* B(OH)$_{2}$-OSi(OH)$_{3}$ + HF$_{2}$⁻ reaction in water (B–O cleavage, borosilicate glass cluster model), etchant 1 mol dm⁻³, 1 additional explicit solvent water, associative mechanism: ωB97M-V/SMD//B3LYP-D4 (remark: this method missed its lab check; with so few waters the barrier may be far off) electronic part (gas phase) of the Gibbs activation barrier at 25 °C 55.4 kJ/mol, implicit solvation term in ΔG‡ (25 °C) -8.1 kJ/mol, zero-point correction to the Gibbs free energy barrier at 25 °C -1.4 kJ/mol, thermal correction to ΔH‡ at 25 °C (ZPE not included) -0.2 kJ/mol, ΔG‡ − ΔH‡ at 25 °C (entropic term, −TΔS‡) 0.7 kJ/mol
* molybdenum mononitride (MoN) [#62], vacancy-mediated Os diffusion, Mo-site substitution plus Mo vacancy, b < c < a cell convention, element-rich limits at the elemental phases or spontaneous vacancy onset, ignoring other compounds: PBEsol on r2SCAN geometries (remark: the same calculation in r2SCAN missed its lab check; the perfect host can distort, which makes this less sure; diffusion in real samples may be far faster) Mo-rich activation energy for diffusion via equilibrium vacancies 4.00 eV, N-rich activation energy for diffusion via equilibrium vacancies 2.93 eV
* the aqueous cleavage of the Ge-O bond of Ge(OGeH3)2(OH)-OGeH3 (a cluster model of GeO2) by H3PO4, 3 further explicit waters, etchant at 1 mol/L, associative path: LC-ωPBE-D3(BJ)/SMD//B3LYP-D4 (remark: this method missed its lab check) Gibbs free energy of association of the separated reactants into the reactant complex at 25 °C 1.6 kJ/mol, free energy of the Ge–O bond-forming transition state TS1 relative to the isolated reactants at 25 °C 29.6 kJ/mol, relative free energy ΔG of the adduct IM1 at 25 °C (separated reactants taken as zero) 22.5 kJ/mol, Gibbs free energy of TS2 (2 H transfers) relative to the separated reactants at 25 °C 38.3 kJ/mol, relative Gibbs energy of the adduct INT2 (25 °C, separated reactants as zero) 17.3 kJ/mol, free energy of the third transition state (Ge-O bond breaking) with respect to the isolated reactants at 25 °C 36.1 kJ/mol
* eighth transition state in the aqueous cleavage of the Si-N bond of Si(NH2)2F-N(SiH3)2 (a cluster model of silicon nitride) by water (helped by NH3), 3 further explicit waters, etchant at 1 mol/L, associative path; at this point: Si-N breaks: ωB97M-V/SMD//B3LYP-D4 WBI of the Si–N bond to the leaving group 0.17, partial charge on the central Si from IAO population analysis 1.82 e, IAO atomic charge on the departing N atom -1.12 e
* solid Zn4(C4H10NO)4(Me)4 (C4H10NO has SMILES CCN([O-])CC), molecular crystal, space group P21/c, Z = 4 in the primitive cell: rev-vdW-DF2 volumetric mass density 1.536 g/cm^3, length of the crystallographic unique axis 17.209 Å
* α-AlF3(11-20), reaction Al(NMe2)2* + F* + HNMe2(g) → Al(NMe2)3* + HF(g) at a top Al atom (originally bonded to 5 F), 1.39 nm² cell: RPBE//r2SCAN+rVV10 (remark: not checked against measurements; a state may be metastable) energy of reaction for ligand uptake 2.42 eV
* interstitial H near the interface of SiO2 on relaxed Si0.75Ge0.25(001), 8.6 Å into the Si0.75Ge0.25 from interface 1, bonded to 2 Si at charge +1, bonded to 1 Si at charge -1, Fermi level at the VBM of Si0.75Ge0.25, against H2 molecules: HISS (remark: one site in one model; not checked against measurements) formation energy (q = +1) 0.85 eV, formation energy (q = 0) 1.83 eV
* zinc-blende cadmium(II) telluride, point defect V$_{\mathrm{Te}}$, total spin moment of 1 μB in the +1 charge state and 0 μB in the 0 charge state: r2SCAN meta-GGA (remark: one charge is never the lowest (negative U); one vibration describes it poorly; from an extrapolated curve; such values missed their lab check) dimensionless Huang–Rhys coupling constant S for the defect relaxing in charge state +1 from its charge 0 geometry 100
* a-InZnO (In:Zn = 2:1), In atom (bonded to 5 O at 2.06 to 2.30 Å), defect-free, melt-quenched sample 7: LAK on r2SCAN geometries (remark: such values missed their lab check, which had only other elements; a learned potential made the glass) ¹¹⁵In NQCC (C_Q) 213 MHz
* reaction MoBr$_{4}$* → MoBr$_{3}$* + Br* on Si-terminated tetragonal MoSi$_{2}$(112) precovered with 6.5 CH$_{3}$ per nm², A = 1.24 nm²: r2SCAN+rVV10//rev-vdW-DF2 (remark: the same calculation in rev-vdW-DF2 missed its lab check on clean surfaces' barriers; the surface itself rearranges; the layer rearranges into a higher form than its reference, and a lower one may exist; an adsorbed state may be short-lived; the layer has a lower arrangement that the search missed; may include a further rebuilding of the surface) forward barrier E$_{a}$,fwd, referenced to the adsorbed reactant 0.94 eV
* SiC [F-43m], in uniaxial strain normal to (111), lateral lattice held: r2SCAN meta-GGA true stress at 1.2% tensile strain 6.72 GPa, true stress at 3% tensile strain 16.0 GPa, true stress at 6% tensile strain 29.3 GPa, true stress at 9% tensile strain 39.4 GPa, true stress at 12% tensile strain 45.9 GPa, true stress at 15% tensile strain 47.7 GPa
* F-substituted GaN(0001) (2.9 N per nm² → 3 F each, F/Ga_top = 3/4), removal of one surface atom as GaF3(g), cell area 1.05 nm²: r2SCAN+rVV10 (remark: not checked against measurements; a rebuilt layer, which a real surface needn't reach; an upper bound; the polar slab has an unscreened field) lowest removal energy found among the sites, with any ligands supplied by the surface 2.23 eV